DFT results

compound	space group	case	functional	bulk modulus B [GPa]	expt.
V4NiZnB4	#25	-	DFT (r2SCAN)	240	-
K2ZnGe3	#191	nonmagnetic calculation	DFT (r2SCAN)	34	-
NaLiSiO3	#9	-	DFT (r2SCAN)	74	-
RbGdRu4P4	#123	-	DFT (r2SCAN)	82	-
uranium(III) nitride (UN)	#166	-	DFT (r2SCAN)	189	UN (Fm-3m): bulk modulus 203 GPa
Zr3Fe3Ga2Si	P-62m	no spin	DFT-PBE	155	-
Ba3Ir7Zn4In4	#65	-	DFT (r2SCAN)	110	-
Na2Ti5O8N2	#8	-	r2SCAN+rVV10	79	-
Cr3BO6	#62	-	r2SCAN+U	219	-
SrPd2Ge2	I4/mmm	-	DFT (r2SCAN)	84	-
CoAlO3	R3c	no spin	r2SCAN+U	263	-
Sc3NiC4	#71	-	DFT (r2SCAN)	186	-
half-Heusler TiCoSb	F-43m	-	DFT (r2SCAN)	154	-
Cs2HgSe2	Pbam	-	r2SCAN+rVV10	16	-
GdNi2Ge2	#139	-	DFT (r2SCAN)	126	-
CaAg2	#191	-	DFT (r2SCAN)	49	-
NaTl2InF6	#225	-	r2SCAN+rVV10	53	-
Sc2NiB6	#51	-	DFT-PBE	199	-
scandium nickel borocarbide (ScNi2B2C)	#139	-	DFT (r2SCAN)	211	-
Ba3SrTa2O9	#164	-	DFT (r2SCAN)	109	-
Cs2NaVO4	#11	-	r2SCAN+rVV10	40	-
uranic oxide (UO3)	#223	-	r2SCAN+U	290	-
Sr2MgH6	P-3m1	no spin	DFT (r2SCAN)	47	-
NaOsGe4	#140	nonmagnetic calculation	DFT (r2SCAN)	54	-
oxovanadium(IV) hydroxide (VO(OH)2)	#15	-	r2SCAN+rVV10	78	-
VRu3	#194	-	DFT (r2SCAN)	293	-
LaCdIn	#194	-	DFT (r2SCAN)	55	-
BiRhSe	#198	-	DFT (r2SCAN)	112	-
Ru4Si3Te	#146	nonmagnetic calculation	DFT (r2SCAN)	131	-
Na3La3SnGe2	#26	-	DFT (r2SCAN)	45	-
CsKTa2O6	#12	-	DFT (r2SCAN)	62	-
Eu3Be3Si2As	#187	-	r2SCAN+rVV10	69	-